Computed values

## c-boron nitride, hydrogen-oxygen pair (H_i–O_N), charge 0, C3v symmetry, atom: the defect's H, with 1 B as neighbours
DFT (r2SCAN) results
maximum eigenvalue of the atom's 3×3 on-site Hessian block (all other atoms frozen): 33.2 eV/Å²
on-site IFC (intermediate axis, other atoms fixed): 12.8 eV/Å²
on-site IFC (softest axis, other atoms fixed): 12.7 eV/Å²
harmonic zero-point energy difference (H minus D): 119 meV

## cubic boron arsenide (F-43m, #216), hydrogen-silicon pair (H_i–Si_B), charge 0, C3v symmetry, atom: the defect's H, with 1 Si as neighbours
DFT (r2SCAN) results
maximum eigenvalue of the atom's 3×3 on-site Hessian block (all other atoms frozen): 13.3 eV/Å²
on-site IFC (intermediate axis, other atoms fixed): 4.42 eV/Å²
on-site IFC (softest axis, other atoms fixed): 4.41 eV/Å²
harmonic zero-point energy difference (H minus D): 73 meV

## GaN (gallium nitride), nitrogen-germanium pair (N_i–Ge_Ga), charge +1, C1 but nearly Cs symmetry, atom: the defect's N, with 1 N, 1 Ge and 1 Ga as neighbours
DFT (r2SCAN) results
maximum eigenvalue of the atom's 3×3 on-site Hessian block (all other atoms frozen): 47.0 eV/Å²
on-site IFC (intermediate axis, other atoms fixed): 30.5 eV/Å²
on-site IFC (softest axis, other atoms fixed): 3.72 eV/Å²

## zinc-blende GaAs (F-43m), C on As's site next to a vacancy of As, charge +2, Cs symmetry, atom: the defect's C, with 4 Ga as neighbours
DFT (r2SCAN) results
maximum eigenvalue of the atom's 3×3 on-site Hessian block (all other atoms frozen): 16.3 eV/Å²
on-site IFC (intermediate axis, other atoms fixed): 13.7 eV/Å²
on-site IFC (softest axis, other atoms fixed): 10.8 eV/Å²

## 3C-silicon carbide, oxygen-boron pair (O_C–B_C), 3C polytype, charge +1, Cs symmetry, atom: the defect's O, with 4 Si as neighbours
DFT (r2SCAN) results
maximum eigenvalue of the atom's 3×3 on-site Hessian block (all other atoms frozen): 11.3 eV/Å²
on-site IFC (intermediate axis, other atoms fixed): 9.95 eV/Å²
on-site IFC (softest axis, other atoms fixed): 7.61 eV/Å²

## zinc-blende GaSb (F-43m), Be on Ga's site next to Ga on Sb's site, charge -1, C3v symmetry, atom: the defect's Be, with 3 Sb as neighbours
DFT (r2SCAN) results
maximum eigenvalue of the atom's 3×3 on-site Hessian block (all other atoms frozen): 8.16 eV/Å²
on-site IFC (intermediate axis, other atoms fixed): 8.16 eV/Å²
on-site IFC (softest axis, other atoms fixed): 1.98 eV/Å²

## AlN (aluminum nitride), oxygen-oxygen pair (O_N–O_N), charge -2, C1 symmetry, atom: the defect's O with the shorter distance to its nearest Al, with 3 Al as neighbours
DFT (r2SCAN) results
maximum eigenvalue of the atom's 3×3 on-site Hessian block (all other atoms frozen): 37.0 eV/Å²
on-site IFC (intermediate axis, other atoms fixed): 21.3 eV/Å²
on-site IFC (softest axis, other atoms fixed): 4.51 eV/Å²

## zircon-type hafnium silicate, silicon-boron pair (Si_Hf–B_Si), charge -1, Cs symmetry, atom: the defect's B, with 4 O as neighbours
DFT (r2SCAN) results
maximum eigenvalue of the atom's 3×3 on-site Hessian block (all other atoms frozen): 31.4 eV/Å²
on-site IFC (intermediate axis, other atoms fixed): 29.4 eV/Å²
on-site IFC (softest axis, other atoms fixed): 16.6 eV/Å²